Simulation summary

Within r²SCAN+rVV10, BiAl2SbO6 (space group P-1) is found to have a calculated change in the minimum direct gap per unit volumetric strain of -0.59 eV.